Calculated properties

HISS run on 4H-SiC, nearest-neighbor Ge_Si–Vac_Si pair, Si_k–Si_k site pair, M(q = -2) = 2 μ_B, M(q = -3) = 1 μ_B (remark: the spin is unsure; the pair isn't bound at some charges; such barriers missed their lab check, and real ones can be far lower) finished: Marcus barrier for electron capture in charge state -2 = 0.02 eV